According to DFT (r2SCAN), Ca<sub>2</sub>Os<sub>2</sub>Si<sub>2</sub>B (I4/mmm, tetragonal) has a net magnetization of 0.00 μ_B/atom.

According to r2SCANh, Ba2FeO4 (P21/c) has an electronic band gap (r2SCANh hybrid meta-GGA) of 2.08 eV and an E<sub>g</sub>,dir − E<sub>g</sub> (r2SCANh) of 0.00 eV.